DFT (r2SCAN) gives Si on Zr's site in monoclinic ZrO2 [P21/c] (net spin 1 μB at charge +1 and 0 μB at charge 0, in a metastable form at charge 0) (remark: it has rearranged away from the named sites; the host also self-traps holes; from an extrapolated curve; such barriers missed their lab check, and real ones can be far lower) a classical barrier to hole trapping by the defect in charge state 0, from configuration-coordinate curves of 0.12 eV and an activation barrier for capture of a hole at charge 0, Marcus model of 0.15 eV.

DFT (LDA) predicts that cation–anion codoped Pca2₁ HfO2 (Gd on 3.12% of cation sites, F on 1.56% of anion sites) (fully relaxed, one Hf31GdO63F SQS, lowest unconstrained polarization switching pathway found for 32 f.u.) (remark: not checked against measurements) has a polarization switching barrier of 57.1 meV per formula unit.

hybrid DFT (HSE06) gives Pca2₁ ZrO2 with 25% Ce on the cation sites (fully relaxed (zero stress), one Zr24Ce8O64 SQS realization, single ferroelectric domain, Voigt axes 1 ∥ long lattice vector and 3 ∥ P counted from fluorite) (remark: not checked against measurements; the polar phase is strongly distorted) an elastic tensor component C44 of 72 GPa, an elastic tensor component C55 of 57 GPa and an elastic tensor component C66 of 87 GPa.

hybrid DFT (HSE06) gives a fluorine–vacancy defect pair (F_O–V_O) in monoclinic HfO2 [P21/c, monoclinic] (4-fold Hf-coordinated O site (mean distance 2.20 Å) and 3-fold Hf-coordinated O site (mean distance 2.08 Å), total magnetic moment 0 μB for q = +1 and 1 μB for q = 0) a (0/+) charge transition level above the VBM of 5.01 eV and a (0/+) charge transition level below the CBM of 0.71 eV.

DFT (r2SCAN) gives Si solute at the Σ13 (431)/[-111] symmetrical tilt grain boundary of bcc Mo (most energetically favourable interstice, solute density of one atom per 1.01 nm²) (remark: this method missed its lab check) an E_seg relative to a substitutional site in bulk Mo (negative if bound) of 0.23 eV.

DFT (PBEsol) predicts that the 90° (edge) 1/2⟨110⟩ dislocation in cubic Cu [Fm-3m, cubic] (b ∥ ⟨110⟩ with b = 1/2⟨110⟩, ξ ∥ ⟨112⟩, (111) glide plane, periodic array of dipoles with cores spaced 22 Å) (remark: not checked against measurements; includes a splitting whose width the cell sets) has a dislocation core energy per unit length (core radius r_c = b) of 0.067 eV/Å.

DD-PBE0 on HSE06 geometries predicts that a nickel atom occupying a silicon lattice site in 4H-SiC [P63mc, hexagonal] (4H polytype, charge +1, spin 1/2, on the hexagonal site of Si, about Cs symmetry, nucleus: Ni with 4 C at 1.92 to 1.94 Å, part of the defect and with the most spin) (remark: transition-metal guests' couplings missed their lab check; the orbital term is left out, and may be large) has a dipolar hyperfine parameter T for ⁶¹Ni (A_∥ = A_iso + 2T) of -44.3 MHz.

B2GP-PLYP-D3(BJ)//ωB97X-D3(BJ) predicts that the gas-phase dissociative electron attachment e⁻ + TaOF3 → TaOF2 + F⁻ (remark: not checked against measurements) has an E_th (thermochemical, 0 K) of 3.18 eV.